Calculated properties

zinc-blende GaP, (1 1 0) facet, 15.6 Å thick layer by GGA-PBE -> CBM depth below vacuum 4.13 eV [experimental value: electron affinity = 3.45 eV (single crystal, (110) face, cleaved surface, approximate preliminary value, photoemission)]
cubic CdSe (No. 216), Te_Se, 1 of 16 replaced by MACE-MPA-0 (machine-learned potential) -> substitutional energy 0.38 eV
MnAs (No. 62), (0 0 1) facet, 8.9 Å thick layer by GGA-PBEsol -> WF 4.72 eV
Fe (No. 225), (1 1 1) facet, 9.8 Å thick layer by r²SCAN (remark: doubtful) -> D(E) averaged from about 0.2 eV below to about 0.2 eV above EF 1.697 states/eV per atom
WGeSi (No. 107) by GGA-PBE (remark: doubtful: it includes the strain energy of another functional's geometry) -> heat of formation -0.02 eV per atom
Zr2CrB2 (No. 127), vanadium dopant on a Zr site, 1 of 12 replaced by GGA-PBE (remark: not the ground state) -> length of lattice vector a 6.162 angstrom, unit-cell parameter c 3.375 angstrom, doped-site bond distance d_avg, averaged over the 10 nearest neighbours 2.526 angstrom, per-atom volume change ΔV/V0 -2.429 %
Sc2InN3 (No. 164), neutral v_Sc (site 1 of 2), relative to the pure elements, supercell of 36 atoms by LDA (remark: doubtful: it includes the strain energy of another functional's geometry) -> defect formation enthalpy ΔHf 9.64 eV
ZrPtSi2 (No. 31), (1 0 0) facet, 4.1 Å thick layer by r²SCAN -> D(E) averaged from about 0.2 eV below to about 0.2 eV above EF 0.415 states/eV per atom